Within DFT-PBEsol, WPt₃Ni [C2/c, no. 15] is found to have a density of states N(E) averaged over approximately EF ± 0.2 eV of 0.840 states/eV per atom, a GH of 122.0 GPa, an E_VRH of 321.8 GPa, an isotropic Poisson ratio (VRH) of 0.319, a speed of sound (longitudinal, polycrystalline) of 4.864 km s⁻¹ and a S-wave velocity of the polycrystalline material of 2.508 km s⁻¹.
Within DFT-HSE06, Y5Ru2O12 [C2/m] is found to have a lattice parameter a of 12.27 Å, a lattice constant b of 5.762 Å and a c-axis length of 7.317 Å.